Computed values

Crystal	Symmetry	Case	Functional	Mean atomic volume [Å³ per atom]
Au3 Ba2 Pb1	#25	-	BLYP	32
Ge3 O8 Si1	#81	+1.2% biaxial strain in the (001) plane	DFT-PBEsol	16
Mg4 O8 Si1 Ti1	#216	-	DFT-PBEsol	10
In2Al3P5	I-4m2	at 2 GPa	GFN1-xTB (tight binding)	23
δ-Sb2Te	-	-	HSE06+D3(BJ)	30
PbZn2CdSe2Te2	Cm	-	DFT-r2SCAN	29
Ga2 S2 Te2 Zn1	#1	-	DFT-PBEsol	25
Mg3 Zr1	#65	-	DFT-r2SCAN	22
Be1 Os1 Pb1	#107	-	TM	16
Li2SrI4	C2/m	-	DFT-PBEsol	38
Cu2 I4 Zn1	#111	-	GFN1-xTB (tight binding)	33
Ba1 Sr1 Zn1	#216	-	DFT-HSE06	45